According to DFT (r2SCAN), an O atom (bonded to 3 In and 1 Zn; 3.44 Å from the defect) at interstitial H (charge +1; as a hydroxyl; nearest metals Ga at 2.5 Å, In at 2.6 Å, In at 2.7 Å, In at 2.9 Å and Ga at 2.9 Å) in amorphous InGaZnO4 (remark: such values missed their lab check; a learned potential made the glass; includes a lasting rearrangement of the glass) has a ¹⁷O NMR quadrupolar coupling parameter C_Q of -1.51 MHz and an EFG asymmetry parameter η of 0.79.